First-principles data

| Crystal | Theory | Remark | per-path rate constant for hopping in the lowest-barrier direction at 25 °C [s⁻¹] | per-path rate constant for hopping in the lowest-barrier direction at 100 °C [s⁻¹] | per-path rate constant for hopping in the lowest-barrier direction at 250 °C [s⁻¹] | per-path rate constant for hopping in the lowest-barrier direction at 400 °C [s⁻¹] |
|---|---|---|---|---|---|---|
| single Ir adatom on the Cu(100) surface | transition-state theory on r2SCAN+rVV10 | this method missed its lab check on barriers | 3.3e-07 | 0.0022 | 48 | 12000 |
| isolated Ru adatom on Ru(0001) with 0.25 ML of Sn substituted into the surface layer | transition-state theory on RPBE with PBEsol's prefactor | not checked against measurements; functionals disagree on its spin; the added element's arrangement is assumed | 0.011 | 8.5 | 17000 | 1.1e+06 |